DFT results

We ran binary-encounter-Bethe (BEB) theory on Hartree-Fock orbitals with an ωB97M-V threshold on gaseous LaCl2Br (name: bromodichlorolanthanum) (remark: not checked against measurements; Hartree-Fock's electronic state may differ from DFT's) and found that its total EI cross section (100 eV) is 14.3 Å², its total EI cross section (200 eV) is 10.9 Å², its total EI cross section (500 eV) is 6.17 Å² and its total EI cross section (1000 eV) is 3.69 Å². When an O atom (bonded to 2 In and 2 Zn at 1.98 to 2.15 Å) in amorphous oxide with a metal composition of In:Ga:Zn = 2:1:1 (defect-free quenched configuration #2) is calculated with r²SCAN (remark: such values missed their lab check; a learned potential made the glass), the ¹⁷O C_Q is -1.42 MHz and the EFG tensor asymmetry is 0.14. We ran r2SCAN-D4/SMD//B3LYP-D4 on the aqueous cleavage of the Si-O bond of Si(OH)2-O in the ring Si(OH)2O(Si(OH)2O)3 (a cluster model of SiO2) by HF2⁻ (plus 3 explicit H2O, etchant conc. 1 M, proceeding associatively) (remark: this method missed its lab check; the change with temperature is unreliable) and found that its log10 of the reaction rate per bond in 1/s from the Eyring equation at 80 °C with 1 M etchant is 5.7. We ran r2SCAN+rVV10 on an orthorhombic (Pca2_1) HfO2(001) ferroelectric capacitor with N-terminated ZrN(111) electrodes at zero bias (film of 8 cation layers, rocksalt ZrN strained to the film lattice, monodomain with sharp interfaces, P relative to cubic fluorite, layers numbered from one interface to the other in the direction of P) (remark: not checked against measurements; the electrode is strained by up to 6.9%; an electrode reconstructed) and found that its average Bader charge of the cations in cation plane 7 is 2.66 e and its average Bader charge of the cations in cation plane 8 is 2.58 e. When the gas-phase reaction Si(CH3)3(N(C(CH3)(NCH3))(CH3)) → Si(CH3)(N(C(CH3)(NCH3))(CH3)) + C2H6 is calculated with optB88-vdW//PBE0-D3(BJ) (remark: not checked against measurements), the enthalpy of reaction at 298 K is 142.1 kJ mol⁻¹. We ran harmonic transition-state theory on RPBE//rev-vdW-DF2 on B2* dissociation to 2 B* on Ir(211) (remark: the saddle has no imaginary mode on a rigid slab; the barrier may be too low, as DFT didn't follow the whole path) and found that its base-10 logarithm of the forward reaction rate constant in s⁻¹ at 200 °C is 10.6, its base-10 logarithm of the forward reaction rate constant in s⁻¹ at 300 °C is 10.9, its base-10 logarithm of the forward reaction rate constant in s⁻¹ at 400 °C is 11.2 and its log10(k_rev/s⁻¹) at 300 °C, per site at unit coverages is 0.7. We ran transition-state theory on rev-vdW-DF2//r2SCAN+rVV10 on the reaction O-[C3H7Cl2Si]* + Hf(NMe2)4 → O-Hf(NMe2)3* + [C3H7Cl2Si]NMe2* (Hf(NMe2)4 = tetrakis(dimethylamido)hafnium) at a full inhibitor layer of trichloro(propyl)silane (bound by Si(nPr)Cl3 + H* → SiC3H7Cl2* + HCl; 2.5 per nm²) on amorphous HfO2 with 6.7 OH per nm² (1.19 nm² cell, gas at 10 Pa) (remark: not checked against measurements; one patch of a glass that a learned potential made; with estimated vibrations) and found that its log10[k(250 °C)/s⁻¹] for the adsorbed precursor state reacting is -17.4. We ran r2SCAN+rVV10 on a surface W atom (bonded to 10 W, and to F of the adsorbate; 0.2 Å above the adsorbate-free surface's top heavy atom; one of 2 alike) beside reacted SF6 (split into FS (on W) and 5 × F (on W)) on bare W(110) (coverage 0.88 per nm²) (remark: other products may be lower) and found that its minimum bond distance r_min(W–W) is 2.69 Å, its upper end of the W–W bond-length range is 3.25 Å and its W–F bond length to the adsorbate is 1.88 Å. When atomic O adsorbed on α-quartz SiO2(10-10) with 7.6 vicinal silanols per nm² (surface coverage 0.76 /nm²) is calculated with r2SCAN+rVV10 (remark: at best metastable, as a reacted form is lower in r2SCAN+rVV10; a bond of the surface opens), the shortest O-Si bond length between adsorbate and surface is 1.66 Å and the shortest adsorbate O–surface O bond length is 1.49 Å. We ran HSE06-D3(BJ)//r2SCAN+rVV10 on the etch step (*N)2SiF2 + COF2(g) → (*N)SiF3 + *N(COF) (COF2 breaking the Si-N back bond; once the site has reacted with 1 HF; the site also has a dative bond to *NH2) on NH2/NH-terminated β-Si3N4(0001) (6.0 NH2/nm², 6.0 NH/nm²) (simulation cell of 1.50 nm²) and found that its theoretical HOMO–LUMO gap of the thin slab before the step, including surface states is 4.39 eV, its pre-reaction highest occupied energy level of the slab with respect to vacuum is -5.19 eV, its lowest unoccupied orbital energy of the initial slab on the absolute vacuum scale is -0.80 eV, its theoretical transition-state bandgap of the thin slab with surface states is 4.89 eV and its theoretical Eg of the thin slab with adsorbed products, surface states included is 4.78 eV. We ran r2SCAN ΔSCF on a pair made of a H interstitial defect and F on the O site in cubic yttrium oxide (charge 0, atom: Y with 1 H at 2.18 Å, 5 O at 2.22 to 2.36 Å and 1 F at 2.55 Å, 2.2 Å from the defect) (remark: such values missed their lab check, which had only other elements) and found that its Y 3d core-level shift relative to the same site in the perfect crystal is 0.02 eV, its Y 3d core-level binding energy shift relative to the average over Y sites in the perfect crystal is -0.01 eV, its Y 3d BE shift due to initial-state effects, relative to the same lattice site in the pristine bulk is 0.10 eV and its final-state term of the Y 3d CLS (referenced to the equivalent site in the defect-free bulk) is -0.08 eV. When cubic potassium hexaboride (KB6) in Pm-3m, cubic (r²SCAN geometry) is calculated with HSE06, the specific Sharvin conductance, (001) plane is 0.408 ×10¹⁵ S/m², the specific Sharvin conductance, (110) plane is 0.431 ×10¹⁵ S/m² and the specific Sharvin conductance, (111) plane is 0.420 ×10¹⁵ S/m².